Computed values

* monoclinic ZrO2 (space group P21/c), (C_O–V_O) defect complex, charge -1, spin 1/2, on the O site with 4 Zr at a mean 2.21 Å and the O site with 3 Zr at a mean 2.09 Å, about C1 symmetry, nucleus: O with 3 Zr at 2.05 to 2.16 Å, 3.6 Å from the atom with the most spin: PBEsol on HSE06 geometries ¹⁷O hyperfine coupling (Axx + Ayy + Azz)/3 -7.40 MHz, anisotropic ¹⁷O hyperfine coupling constant b (A∥ = a + 2b) -1.92 MHz, electric quadrupole interaction constant eQV_zz/h of O-17 0.76 MHz, Voronoi spin population of the atom 0.034 electrons
* alpha-quartz SiO2, (V_Si–Li_i) defect complex, charge -2, spin 1/2, about C1 symmetry, nucleus: O with 2 Si at 1.60 to 1.65 Å, 4.83 Å from the atom with the most spin: HSE06 (remark: HSE06, which gave the structure, may spread the hole too far) ¹⁷O hyperfine coupling (Axx + Ayy + Azz)/3 -3.83 MHz, anisotropic ¹⁷O hyperfine coupling constant b (A∥ = a + 2b) -2.02 MHz, electric quadrupole interaction constant eQV_zz/h of O-17 -5.60 MHz, nuclear quadrupole coupling asymmetry η 0.15, Voronoi spin population of the atom 0.010 electrons, Ns↑ − Ns↓ in the atom's PAW sphere 0.001 electrons
* α-Al2O3 (space group R-3c), (F_O–V_Al) defect complex, charge 0, spin 1, about C1 symmetry, nucleus: O with 4 Al at 1.86 to 2.07 Å, 2.28 Å from the atom with the most spin: PBEsol on HSE06 geometries ¹⁷O hyperfine coupling (Axx + Ayy + Azz)/3 -12.0 MHz, anisotropic ¹⁷O hyperfine coupling constant b (A∥ = a + 2b) -12.4 MHz, electric quadrupole interaction constant eQV_zz/h of O-17 3.25 MHz, Voronoi spin population of the atom 0.152 electrons
* Si2N2O (space group Cmc21), O on N's site next to a vacancy of N, charge +1, spin 1/2, about C1 symmetry, nucleus: O with 2 Si at 1.61 to 1.64 Å, 1.61 Å from the atom with the most spin: r2SCAN on HSE06 geometries (remark: this charge is never the stable one; in a test radical the isotropic part was over 25% off the all-electron value) ¹⁷O hyperfine coupling (Axx + Ayy + Azz)/3 -41.8 MHz, anisotropic ¹⁷O hyperfine coupling constant b (A∥ = a + 2b) -11.8 MHz
* ferroelectric orthorhombic HfO2, (H_i–H_i) defect complex, charge +1, spin 1/2, about C1 symmetry, nucleus: O with 4 Hf at 2.11 to 2.29 Å, 2.66 Å from the atom with the most spin: DD-PBE0 on HSE06 geometries (remark: this charge is never the stable one; the electron may be partly the host's own) ¹⁷O hyperfine coupling (Axx + Ayy + Azz)/3 -18.3 MHz, anisotropic ¹⁷O hyperfine coupling constant b (A∥ = a + 2b) -8.44 MHz, electric quadrupole interaction constant eQV_zz/h of O-17 1.04 MHz, Voronoi spin population of the atom 0.072 electrons
* bixbyite In2O3 (space group Ia-3), Ge on In's site next to N on O's site, charge +3, spin 1/2, on the In site with 6 O at a mean 2.19 Å, about C1 symmetry, nucleus: O with 1 Ge at 1.93 Å and 3 In at 2.19 to 2.28 Å, 2.87 Å from the atom with the most spin: HSE06 ¹⁷O hyperfine coupling (Axx + Ayy + Azz)/3 -6.29 MHz, anisotropic ¹⁷O hyperfine coupling constant b (A∥ = a + 2b) -3.12 MHz, electric quadrupole interaction constant eQV_zz/h of O-17 -3.45 MHz, nuclear quadrupole coupling asymmetry η 0.56, Voronoi spin population of the atom 0.017 electrons, Ns↑ − Ns↓ in the atom's PAW sphere 0.001 electrons
* zircon-type HfSiO4, (N_O–H_i) defect complex, charge +1, spin 1/2, about C1 symmetry, nucleus: O with 1 Si at 1.63 Å and 2 Hf at 2.14 to 2.30 Å, 2.5 Å from the atom with the most spin: PBEsol on HSE06 geometries (remark: this charge is never the stable one) ¹⁷O hyperfine coupling (Axx + Ayy + Azz)/3 -16.4 MHz, anisotropic ¹⁷O hyperfine coupling constant b (A∥ = a + 2b) -19.0 MHz, electric quadrupole interaction constant eQV_zz/h of O-17 -1.89 MHz, Voronoi spin population of the atom 0.117 electrons
* InGaZnO4 (space group P2/m), point defect Ga_i, Ga and Zn ordered in rows, charge +2, spin 1/2, about Cs symmetry, nucleus: O with 1 Ga at 2.00 Å and 3 In at 2.12 to 2.21 Å, 2.12 Å from the atom with the most spin: DD-PBE0 on HSE06 geometries (remark: this charge is never the stable one) ¹⁷O hyperfine coupling (Axx + Ayy + Azz)/3 -63.4 MHz, anisotropic ¹⁷O hyperfine coupling constant b (A∥ = a + 2b) -10.2 MHz, electric quadrupole interaction constant eQV_zz/h of O-17 -1.77 MHz, Voronoi spin population of the atom 0.065 electrons
* HfZrO4 (space group Pc), point defect La_Hf, polar orthorhombic phase, Hf and Zr in alternate (001) planes, charge +2, spin 3/2, about C1 symmetry, nucleus: O with 1 O at 2.08 Å, 1 Hf at 2.11 Å, 1 Zr at 2.11 Å and 1 La at 2.32 Å, 5.2 Å from the atom with the most spin: DD-PBE0 on HSE06 geometries (remark: a lower, rearranged state exists; the defect's images may have set the spin's place) ¹⁷O hyperfine coupling (Axx + Ayy + Azz)/3 -18.3 MHz, anisotropic ¹⁷O hyperfine coupling constant b (A∥ = a + 2b) -28.1 MHz, electric quadrupole interaction constant eQV_zz/h of O-17 -8.70 MHz, Voronoi spin population of the atom 0.516 electrons
* monoclinic Ga2O3, point defect Co_Ga, charge +1, spin 1/2, on the Ga site with 6 O at a mean 2.00 Å, about Cs symmetry, nucleus: O with 1 Co at 1.84 Å and 2 Ga at 1.88 Å, 1.84 Å from the atom with the most spin: PBEsol on HSE06 geometries ¹⁷O hyperfine coupling (Axx + Ayy + Azz)/3 -10.5 MHz, anisotropic ¹⁷O hyperfine coupling constant b (A∥ = a + 2b) -22.9 MHz, electric quadrupole interaction constant eQV_zz/h of O-17 5.10 MHz, Voronoi spin population of the atom 0.137 electrons
* rutile TiO2 (space group P42/mnm), point defect Fe_Ti, charge 0, spin 2, about D2h symmetry, nucleus: O with 3 Ti at 1.95 to 1.96 Å, 4.54 Å from the atom with the most spin, mean of 2 alike: HSE06 ¹⁷O hyperfine coupling (Axx + Ayy + Azz)/3 -0.41 MHz, anisotropic ¹⁷O hyperfine coupling constant b (A∥ = a + 2b) -0.22 MHz, electric quadrupole interaction constant eQV_zz/h of O-17 1.60 MHz, nuclear quadrupole coupling asymmetry η 0.70, Voronoi spin population of the atom 0.003 electrons, p contribution to the site's PAW-sphere spin magnetisation 0.001 electrons
* 4H-SiC, (F_i–O_i) defect complex, 4H polytype, charge 0, spin 1/2, about Cs symmetry, nucleus: O with 1 C at 1.40 Å and 2 Si at 1.75 to 1.76 Å, part of the defect, 1.4 Å from the atom with the most spin: DD-PBE0 on HSE06 geometries (remark: this charge is never the stable one) ¹⁷O hyperfine coupling (Axx + Ayy + Azz)/3 -29.4 MHz, anisotropic ¹⁷O hyperfine coupling constant b (A∥ = a + 2b) -10.1 MHz, electric quadrupole interaction constant eQV_zz/h of O-17 8.43 MHz, Voronoi spin population of the atom 0.058 electrons
* ZnO, point defect Au_Zn, charge 0, spin 1/2, about Cs symmetry, nucleus: O with 3 Zn at 1.97 to 1.98 Å and 1 Au at 2.25 Å, 2.25 Å from the atom with the most spin: HSE06 ¹⁷O hyperfine coupling (Axx + Ayy + Azz)/3 -74.7 MHz, anisotropic ¹⁷O hyperfine coupling constant b (A∥ = a + 2b) -36.9 MHz, electric quadrupole interaction constant eQV_zz/h of O-17 -4.08 MHz, nuclear quadrupole coupling asymmetry η 0.17, Voronoi spin population of the atom 0.220 electrons, Ns↑ − Ns↓ in the atom's PAW sphere 0.010 electrons
* rutile SnO2 (space group P42/mnm), point defect Mg_Sn, charge 0, spin 1, about C2v symmetry, nucleus: O with 2 Sn at 2.03 Å and 1 Mg at 2.07 Å, 2.89 Å from the atom with the most spin, mean of 2 alike: r2SCAN on HSE06 geometries (remark: in a test radical the isotropic part was over 25% off the all-electron value) ¹⁷O hyperfine coupling (Axx + Ayy + Azz)/3 -5.41 MHz, anisotropic ¹⁷O hyperfine coupling constant b (A∥ = a + 2b) -4.89 MHz
* cubic Y2O3, point defect N_O, charge +3, spin 1, about C1 symmetry, nucleus: O with 4 Y at 2.28 to 2.31 Å, 2.88 Å from the atom with the most spin: r2SCAN on HSE06 geometries (remark: this charge is never the stable one; in a test radical the isotropic part was over 25% off the all-electron value) ¹⁷O hyperfine coupling (Axx + Ayy + Azz)/3 -3.64 MHz, anisotropic ¹⁷O hyperfine coupling constant b (A∥ = a + 2b) -3.44 MHz